Computed values

According to rev-vdW-DF2, HCl* on Si-terminated tetragonal MoSi2(112) with Cl* preadsorbed at 8.1 nm⁻² (1.24 nm² cell) (remark: the surface itself rearranges; the layer rearranges into a lower form than its reference; may include a further rebuilding of the surface) has a d(Cl–H) in the adsorbate of 1.30 angstrom.